{"formula": "added Cu atom in a-W2N", "case": "initially placed in the largest voids and relaxed, averaged over sites", "xc": "DFT-r2SCAN", "remark": "a learned potential made the glass", "Bader effective charge of Cu at the easiest hop's saddle, positive for electron loss [e]": 0.25, "Bader volume of Cu at the saddle point of the lowest-barrier hop [Å³]": 11.6, "magnetic moment on Cu at the transition state for the lowest-energy-barrier hop [μ_B]": 0.0, "minimum Cu–neighbour separation at the saddle point of the most facile hop [Å]": 2.04}
{"formula": "bare (111)-oriented copper surface", "case": "surface Cu atom (bonded to H and 9 Cu, and to Si of the adsorbate; level with the adsorbate-free surface's top heavy atom; one of 2 alike) beside intact adsorbed Si2H6, surface coverage 1.14 nm⁻²", "xc": "r2SCAN on r2SCAN+rVV10 geometries", "remark": "partly dissociated, with a bond stretched by over 18%; at best metastable, as a reacted form is lower", "atoms-in-molecules (AIM) charge on Cu in the ground state [e]": 0.01, "net Bader charge of the core-ionized copper atom, core-hole charge included [e]": 0.53, "spread of the Cu 2p3/2 initial-state shifts across like atoms (highest minus lowest) [eV]": 0.06}
{"formula": "excess Cu atom in BPSG with B:P:Si = 3:2:14", "case": "total cell charge -1, mean over cells of the lowest-energy site", "xc": "DFT-r2SCAN", "remark": "the glass is a bond-switching model", "Bader charge of Cu [e]": 0.68, "total magnetic moment [μ_B]": 0}
{"formula": "an extra Cu atom in amorphous Ru50Zr50", "case": "relaxed from the largest voids, mean over sites", "xc": "DFT-r2SCAN", "remark": "a learned potential made the glass", "net Bader charge on Cu in the relaxed resting position [e]": -0.73, "atoms-in-molecules (AIM) volume of Cu at its stable site [Å³]": 15.9, "magnetic moment of Cu at its equilibrium site [μ_B]": 0.0, "nearest-neighbour distance from Cu at its equilibrium position [Å]": 2.51}
{"formula": "titanium diboride (TiB2)", "sg": "P6/mmm, no. 191", "case": "Cu diffusion via vacancies, occupying the Ti lattice site, associated with a missing Ti atom", "xc": "DFT-r2SCAN", "Bader charge of Cu in the lowest-energy configuration [e]": 0.51, "magnetic moment of Cu in the lowest-energy state [μ_B]": 0.0, "relaxation volume Ω_rel of the lowest-energy state [Å³]": -0.9, "shortest Cu–B interatomic distance in the most stable configuration [Å]": 2.19, "shortest Cu–Ti interatomic distance in the most stable configuration [Å]": 2.85}
{"formula": "one Cu atom on substrate-free monolayer 1H-WSe2 with a W-centred vacancy including three of its first-shell Se atoms (cut from the top face)", "case": "relaxed adsorption configuration, approached from below", "xc": "r2SCAN+rVV10", "Bader charge of Cu [e]": 0.28, "site-projected moment of Cu (Hirshfeld scheme) [μ_B]": 0.04, "total magnetic moment [μ_B]": 1, "shortest Cu–Se interatomic distance [Å]": 2.29, "shortest Cu–W interatomic distance [Å]": 2.81}
{"formula": "Cu on Ni's site in amorphous Ni50Zr50", "case": "mean over sites", "xc": "DFT-r2SCAN", "remark": "a learned potential made the glass", "Bader charge of Cu [e]": -1.32, "QTAIM atomic volume of Cu [Å³]": 19.1, "local magnetic moment of Cu [μ_B]": 0.0, "nearest-neighbor distance of Cu [Å]": 2.53}
{"formula": "tantalum carbide (TaC)", "sg": "Fm-3m, no. 225", "case": "Cu diffusion via vacancies, occupying the Ta lattice site, associated with a missing Ta atom", "xc": "DFT-r2SCAN", "Bader charge of Cu in the lowest-energy configuration [e]": 0.66, "magnetic moment of Cu in the lowest-energy state [μ_B]": 0.0, "relaxation volume Ω_rel of the lowest-energy state [Å³]": -2.5, "shortest Cu–C interatomic distance in the most stable configuration [Å]": 2.08}
{"formula": "single Cu atom on freestanding pristine monolayer 1T-TiS2", "case": "where the adatom comes to rest", "xc": "r2SCAN+rVV10", "Bader charge of Cu [e]": 0.54, "site-projected moment of Cu (Hirshfeld scheme) [μ_B]": 0.00, "total magnetic moment [μ_B]": 0, "shortest Cu–S interatomic distance [Å]": 2.16, "shortest Cu–Ti interatomic distance [Å]": 2.84}
{"formula": "NiSi", "sg": "Pnma", "case": "Cu migration by the interstitial mechanism, axes b < a < c", "xc": "DFT-r2SCAN", "Bader charge on Cu at the saddle point [e]": -0.24, "local magnetic moment on Cu in the transition state [μ_B]": 0.0, "transition-state relaxation volume [Å³]": 15.8, "d_min(Cu-Si) at the TS [Å]": 2.15, "d_min(Cu-Ni) at the TS [Å]": 2.24}
{"formula": "lone copper (Cu) atom on free-standing monolayer h-BN with a six-atom vacancy cluster forming one ring", "case": "where the adatom comes to rest", "xc": "r2SCAN+rVV10", "Bader charge of Cu [e]": 0.44, "site-projected moment of Cu (Hirshfeld scheme) [μ_B]": 0.43, "total magnetic moment [μ_B]": 1, "shortest Cu–N interatomic distance [Å]": 1.96, "shortest Cu–B interatomic distance [Å]": 2.00}
{"formula": "platinum (Pt)", "sg": "Fm-3m, no. 225", "case": "Cu on Pt's site at the coherent twin boundary on (111)", "xc": "DFT-r2SCAN", "Q_Bader(Cu), site nearest the fault plane [e]": 0.48, "shortest interatomic distance from Cu at the site adjacent to the fault plane (closest site) [Å]": 2.752, "Bader charge on Cu in the bulk-like region far from the fault [e]": 0.48, "nearest-neighbor distance of Cu far from the fault [Å]": 2.74, "ΔV_rel at a site remote from the fault plane [Å³]": -3.3}